Computed values

DFT-r2SCAN predicts that wurtzite-derived Mg2PN3 has a formation energy of -1.19 eV/atom. DFT-HSE06 gives ZrPd2O6 [P-31m] a formation energy of -1.37 eV/atom.